First-principles data

1. Fe4Al3 (I4/mmm): r²SCAN theoretical density 5.67 g cm⁻³, decomposition energy ΔEd (compound minus competing phases) 38 meV atom⁻¹, cohesion energy 4.40 eV per atom, electronic density of states at the Fermi level N(EF) 0.33 per eV per atom
2. Rb2NaLiCa4I12 (C2/m): r2SCAN+rVV10 modulus of elasticity in shear 6 GPa, Young's modulus 16 GPa
3. α-tin selenide, H_i center: r2SCAN+rVV10, against HSE06's band edges donor energy level below the bottom of the conduction band 0.12 eV, acceptor ionization energy 0.92 eV, deepest defect level measured from the nearest band edge 0.12 eV, H⁺ interstitial formation energy at the valence band edge 1.03 eV
4. Sr5PtBi3 (10-12) surface (P6_3/mcm): r2SCAN+rVV10 surface energy γ 0.7 J/m²
5. LiGdMgSiO4F2 (I4_1/acd): an estimate of Ce³⁺'s light (r2SCAN+U ΔSCF and a learned potential's force constants, scaled to measurement) (remark: in a strongly distorted host) est. Ce(III) 5d-to-4f transition energy in emission 2.72 eV
6. NaLiGa4 (Immm): r2SCAN+rVV10 mean atomic volume 18 Å³/atom
7. SrNi2Ge2 (I4/mmm): GGA-PBEsol formation energy from the elements -0.5 eV per atom
8. aluminum metaborate (P6_3/mmc): r2SCAN+rVV10 net spin moment 0.0 μ_B/atom
9. aluminum phosphide (Pbca): DD-RSH-CAM calculated bandgap 3.0 eV [experiment: AlP (F-43m): band gap = 2.45 eV (300 K, indirect)]
10. NiRh2Pt2 (105) surface (I4/mmm): r²SCAN surface energy γ 2.0 J/m²
11. AgAsO3 (Fd-3m), (100) surface: r²SCAN surface energy γ 0.9 J/m²
12. AgMo7Te3Se11 (R3): r2SCAN+rVV10 modulus of elasticity in shear 23 GPa, Young's modulus 57 GPa
13. SmZnAsO (P4/nmm): HSE mean atomic volume 18 Å³/atom
14. LiAgBeGeS4 (Pc): HSE mean atomic volume 19 Å³/atom
15. TiNb3SiS4 (I4/mcm): r²SCAN (remark: the magnetic order is undecided) net spin moment 0.1 μ_B/atom
16. AcO (P3m1): r2SCAN+rVV10 theoretical density 8.82 g cm⁻³, cohesion energy 6.31 eV per atom
17. α-zinc sulfate: DD-r2SCANH with spin-orbit coupling calculated bandgap 8.5 eV
18. silicon dicarbide (P4_12_12): HSE calculated direct gap Eg^dir 3.23 eV, theoretical density 3.16 g cm⁻³, decomposition energy ΔEd (compound minus competing phases) 409 meV atom⁻¹
19. CaBe2N2 (I4/mcm): HSE calculated direct gap Eg^dir 2.49 eV
20. Cd4Se3S5 (R3): r²SCAN formation energy from the elements -0.5 eV per atom
21. HoZnPO (R-3m): an optimally tuned hybrid (PBE-based) (remark: 4f levels left out) calculated energy difference ΔEg between the smallest direct and fundamental band gaps using the optimally tuned (OT) hybrid 0.07 eV, tuned short-range Fock exchange fraction α 21.9 %, spread Ω of the Wannier function used in the optimal tuning 3.92 Å²
22. Cu15TaNb4S20 (0001) surface (R3m): r²SCAN (remark: may be polar) surface energy γ 0.7 J/m²
23. rubidium hexafluoroarsenate (R-3m): r²SCAN modulus of elasticity in shear 8 GPa, Young's modulus 20 GPa
24. nickel diphosphide (C2/c): r²SCAN K0 134 GPa
25. NaBaBP2 (Fmmm): r²SCAN calculated direct gap Eg^dir 0.44 eV, calculated band gap with SOC 0.32 eV
26. Sr7ZnSn8O24 (P4mm), without spin polarization: r2SCANh theoretical density 6.35 g cm⁻³
27. α-MoO3 (Pnma), (010) surface: r2SCAN+rVV10 ionization potential (IP) 8.9 eV [experiment: MoO3 (Pnma): ionisation energy = 9.5 eV]
28. SrSc2O4 (Cmcm), ion: Cu, by: interstitial, directions: 1: HSE06 (on a learned potential's structures, which DFT didn't relax again where its forces were small, with any size correction from that potential's own relaxations, and in HSE06's lattice) Em (Cu_i, lowest-barrier path, HSE06) 2.66 eV
29. Pt3In3Ge4 (Im-3m): r²SCAN net spin moment 0.0 μ_B/atom
30. Li3SbSe4 (Pmn2_1): r2SCAN+rVV10 mean atomic volume 25 Å³/atom
31. BeAlF5 (Pnma): HSE calculated direct gap Eg^dir 10.70 eV
32. divanadium phosphide (210) surface (Pnma): r²SCAN surface energy γ 1.9 J/m²